Calculated properties

We ran GGA-PBEsol on PdCuO2 (R-3m) and found that its volume is 11.0 Å³ per atom. When an orthorhombic K₃NbO₂S₂(110) slab (Fmm2, no. 42) (10.3 Å film) is calculated with GGA-PBEsol, the electron affinity is 2.76 eV. We ran r²SCAN on the (110) surface of AuInSn (F-43m) (4.7 Å film) and found that its work function is 4.34 eV. We ran MACE-MPA-0 (machine-learned potential) on palladium-site platinum (Pt_Pd) (13-fold site) in tetragonal BaCa₄Pd₅ (P4/mmm, no. 123) (1 in 20) and found that its substitution energy is -0.43 eV. We ran HSE on the (11-20) surface of LaHfSbO6 (P312) (5.4 Å film) and found that its theoretical smallest direct gap is 4.243 eV. When tellurium-site bromine (Br_Te) in hexagonal NbMoSe₂Te₂ (P6̄m2, no. 187) (1 in 8) is calculated with rev-vdW-DF2 (remark: doubtful: the cell may not be fully relaxed), the density of states within about 0.4 eV of the Fermi level is 0.392 states/eV per atom. We ran GGA-PBEsol on a monoclinic ScSe₂(001) slab (C2/m, no. 12) (20.9 Å film) and found that its theoretical band gap is 0.38 eV. We ran HSE06+BSE on monoclinic KMgCuSe₂ (P2/c, no. 13) and found that its refractive index at 589 nm with excitons is 2.445. We ran HSE on a neutral fluorine vacancy defect (Vac_F) (3-fold site) in orthorhombic RbIO₂F₂ (Pca2₁, no. 29) (24-atom cell, from the pure elements) and found that its formation energy is 3.64 eV. We ran r2SCAN+SOC on a neutral niobium vacancy defect (Vac_Nb) (site 1 of 5) in orthorhombic TaNb₁₂Sb₃ (Pmmm, no. 47) (32-atom cell) and found that its density of states within about 0.4 eV of the Fermi level is 0.796 states/eV per atom. When a neutral Sn-on-Ca antisite in Ca2MgPt4Sn3 (P-4m2) (30-atom cell) is calculated with GGA-PBEsol, the mean outward shift of the defect site's first shell of neighbours is 0.004 Å and the largest shift of a host atom is 0.101 Å. When a two-dimensional crystal of monoclinic Ga₃SeS₂ (Cm, no. 8) (2 layers) is calculated with TM, the theoretical smallest direct gap is 2.058 eV. We ran DD-RSH-CAM on a neutral arsenic vacancy defect (Vac_As) (site 1 of 6) in monoclinic InAl₃PAs₃ (Pm, no. 6) (32-atom cell) (remark: doubtful) and found that its net spin moment of the cell is 0.000 μB and its largest spin moment on one atom is 0.000 μB. We ran r2SCAN+D4 on a monoclinic LaGa₃(001) slab (C2/m, no. 12) (20.8 Å film) and found that its theoretical band gap is 0.00 eV. When a neutral Sc vacancy in Y2ScCu3 (P4/mmm) (24-atom cell, from the pure elements) is calculated with HSE (remark: doubtful: it includes the strain energy of another functional's geometry), the formation energy is 2.58 eV. We ran PET-OMat-S (machine-learned potential) on trigonal Nb₄W₃C₃N₄ (P3m1, no. 156) and found that its formation energy is -0.62 eV per atom.